Ti5Mn4Cu (P4/mmm) by PET-OMat-S (machine-learned potential) → bulk modulus B 147 GPa
GaSi2GeC3N (Pm) by HSE → bulk modulus B 216 GPa
Ga5Al2N7 (Imm2) by GGA-PBEsol → bulk modulus B 192 GPa
NiHfMg (P-62m) by SevenNet-0 (machine-learned potential) → bulk modulus B 110 GPa
AuIr3Y4 (P4/mmm) by HSE → bulk modulus B 124 GPa
AlFeGe (P4_2/mmc) by HSE → bulk modulus B 159 GPa
Sc2O2ClBr (Pmm2) by SevenNet-0+D3(BJ) (machine-learned potential) → bulk modulus B 35 GPa
VTi2Zr2N5 (I4mm) by PET-OMat-S (machine-learned potential) → bulk modulus B 245 GPa
Zn2Ba3P4 (C2/m) by SevenNet-l3i5 (machine-learned potential) → bulk modulus B 40 GPa
CaTaGe (P4/nmm) by GGA-PBEsol → bulk modulus B 69 GPa
NiPd4Fe4 (I4/mmm) by EAM (force field) → bulk modulus B 169 GPa
La3PAs2 (Immm) by GGA-PBEsol → bulk modulus B 72 GPa